Computed values

| Compound | Symmetry | System | Theory | Remark | Result | experiment |
|---|---|---|---|---|---|---|
| TiPdNiAu (1 0 0) | #119 | 5.8 Å film | MS-B86bl | - | electron work function 4.31 eV | - |
| TiWRh₃Co₃ | #115 | neutral W_Rh center (next to 4 Co, 4 Rh and 4 Ti), 32-atom cell | r2SCAN | - | density of states within about 0.4 eV of the Fermi energy 0.767 states/eV per atom | - |
| LiNbO3-type MgTiO3 | R3c | (11-20) surface, 7.6 Å film | vdW-DF3-opt1 | - | ionization potential 7.18 eV | - |
| MgScPd₆ | #123 | neutral Pd_Mg center, 32-atom cell, from the pure elements | HSE06 | doubtful: it includes the strain energy of another functional's geometry | ΔE_f 2.05 eV | - |
| AlBN₂ (1 0 0) | #115 | 12.6 Å film | LAK | doubtful: it includes the strain energy of another functional's geometry | surface energy γ 1.88 J m-2 | - |
| BiAlO₃ (0 0 1) | #54 | 4.9 Å film | SOGGA | - | ionization potential 4.77 eV | - |
| MgPbSnS₃ (11-20) | #156 | 5.9 Å film | r2SCAN | doubtful: it includes the strain energy of another functional's geometry | surface energy γ 0.50 J m-2 | - |
| ScTe (1 1 0) | #129 | 8.4 Å film | BEEF-vdW | - | electron work function 3.54 eV | - |
| Cd4SnGeO8 | C2/m | neutral O vacancy (next to 3 Cd and 1 Sn), 28-atom cell | HSE06 | - | average outward relaxation of the first-neighbor shell around the defect -0.165 angstrom; largest host-atom relaxation distance 0.406 angstrom | - |
| Ga7AlSb8 | R3m | neutral Al-on-Sb antisite (site 3 of 8), 48-atom cell | HSE06 | - | calculated width of the largest electronic gap close to E_F 0.242 eV; calculated E_LUMO − E_HOMO 0.000 eV | - |
| post-perovskite MnGeO₃ | - | - | HSE06 | not the ground state | calculated width of the largest electronic gap close to E_F 2.699 eV; calculated E_LUMO − E_HOMO 2.699 eV; largest single-site spin moment (m_max) 4.589 Bohr magnetons | MnGeO3 (orthorhombic, Pbca): ordered moment 4.27 μB (for Mn, 1.1 K, Mn II site) |
| Pb₄SnSeTe₄ | #166 | Ge_Sn center, 1 in 4 | optPBE-vdW | doubtful: it includes the strain energy of another functional's geometry | substitutional energy 0.59 eV | - |